DFT results

1. α-cristobalite SiO2(101) with 4.9 single silanols per nm², reaction O-H* + SiH3(NsBu2) → O-SiH2(NsBu2)* + H2 (first ligand exchange; NsBu2 = di-sec-butylamido), 1.63 nm² cell: r2SCAN+rVV10 highest occupied level of the slab (after the step, with any gaseous product gone, relative to vacuum) -5.83 eV, lowest unoccupied level of the slab (after the step, with any gaseous product gone, relative to vacuum) -1.04 eV, change in the cell's outward dipole (after the step, with any gaseous product gone, from the surface before the step) 0.50 e Å